Calculated properties

| Compound | Symmetry | System | Method | Remark | Result |
|---|---|---|---|---|---|
| amorphous indium gallium zinc oxide with an atomic ratio of In:Ga:Zn = 10:1:1 | - | O atom (neighbours In at 2.16 Å (which has 4 O), In at 2.31 Å (6 O), In at 2.33 Å (5 O), In at 2.59 Å (5 O), In at 2.62 Å (5 O); 2.99 Å from the defect) at an O vacancy (charge +1; the missing O was bonded to 3 In; nearest metals In at 2.2 Å, In at 2.3 Å, In at 2.8 Å, Zn at 3.6 Å and In at 3.7 Å) | DFT (r2SCAN) | not checked against measurements; a learned potential made the glass; it may ionize in a larger cell; this form is never the stable one in HSE06 | ¹⁷O isotropic hyperfine coupling constant -77.0 MHz; ¹⁷O hyperfine coupling A_xx (smallest-magnitude principal value) -62.0 MHz; oxygen-17 principal hyperfine parameter A of intermediate magnitude -62.0 MHz; oxygen-17 principal hyperfine parameter A of largest magnitude -108 MHz |
| a-InGaO (In:Ga = 3:1) | - | O atom (bonded to 3 In and 1 Ga; 3.00 Å from the defect) at an O vacancy holding one H (charge +1; as H on metal; the missing O was bonded to 4 In; nearest metals In at 2.2 Å, In at 2.4 Å, In at 2.6 Å, In at 2.7 Å and Ga at 2.9 Å) | LAK on r2SCAN geometries | such values missed their lab check; a learned potential made the glass | ¹⁷O quadrupolar coupling constant C_Q 1.70 MHz |
| Al(CH3)Cl2 adsorbed on Al/Cu-terminated θ-CuAl2(101) | - | - | detailed balance with unit sticking on RPBE//rev-vdW-DF2 | the same calculation in rev-vdW-DF2 missed its lab check on binding energies | lg(k_des/s⁻¹) at T = 200 °C 11.6; lg(k_des/s⁻¹) at T = 300 °C 12.4; lg(k_des/s⁻¹) at T = 400 °C 13.0 |
| otherwise H-covered GaN(0001)-2×2 with N adatoms | - | reaction OH* + H* → H2O(g) (recombinative desorption) at an adatom and the nearest rest atom (N-H and Ga-OH), 1.05 nm² cell | r2SCAN+rVV10 | other bonds change too | ZPE correction to the reaction energy, with separated products as the final state -0.08 eV |
| CdSe (cadmium(II) selenide) | P6_3mc | WZ, (0001)[2-1-10] shear loading, other σ_ij = 0 | DFT (r2SCAN) | - | d(Cd–Se) of the most stretched bond at shear strain γ = 0% 2.659 angstrom; d(Cd–Se) of the most stretched bond at shear strain γ = 1.4% 2.659 angstrom; d(Cd–Se) of the most stretched bond at shear strain γ = 3.5% 2.660 angstrom; d(Cd–Se) of the most stretched bond at shear strain γ = 7% 2.662 angstrom; d(Cd–Se) of the most stretched bond at shear strain γ = 10.5% 2.667 angstrom; d(Cd–Se) of the most stretched bond at shear strain γ = 14% 2.672 angstrom |
| interstitial H near the Al2O3/InP(001) interface, the InP being In-terminated | - | 6.1 Å into the InP from interface 2, the lower cation-terminated (001) face of InP against Al2O3, bonded to 1 P at charge +1, bonded to 1 In at charge -1 | TASK | one site in one model; a metastable level in HSE06; the same calculation in HSE06 missed its lab check | (+1/0) charge transition level above the VBM of InP 1.38 eV |
| ordered Hf0.5Zr0.5O2 | Pc | Sc–F defect pair (Sc_Hf–F_O), polar orthorhombic phase, Hf and Zr in alternate (001) planes, charge +1, spin 1/2, on the O site with 2 Hf and 1 Zr at a mean 2.11 Å, about C1 symmetry, nucleus: Zr with 7 O at 2.09 to 2.24 Å, 2.16 Å from the atom with the most spin | hybrid DFT (HSE06) | a lower, rearranged state exists; the isotropic part is numerically unsure by about 3 MHz; the isotropic part lacks core polarization | zirconium-91 principal hyperfine coupling (smallest in magnitude) 11.8 MHz; zirconium-91 principal hyperfine coupling (intermediate in magnitude) 12.3 MHz; ⁹¹Zr principal hyperfine coupling constant of largest magnitude 13.7 MHz |
| amorphous Ga-Zn oxide (Ga:Zn = 1:1) | - | O atom (bonded to 2 Ga and 1 Zn; 3.19 Å from the defect) at an O vacancy with one H 2.2 Å away (charge -1; as H on metal; the missing O was bonded to 1 Ga and 3 Zn; the metals nearest to the vacant site are Zn at 1.5 Å, Zn at 1.9 Å, Zn at 2.1 Å, Ga at 2.3 Å and Ga at 3.4 Å) | LAK on r2SCAN geometries | such values missed their lab check; a learned potential made the glass; the structure isn't a minimum in HSE06; metals trap two of the electrons | ¹⁷O quadrupolar coupling constant C_Q 4.82 MHz |